Computed values

orthorhombic Na9Sb2P (Immm) / DFT (PBEsol) / mean interatomic distance between antimony and its 8 nearest neighbouring atoms 3.258 Å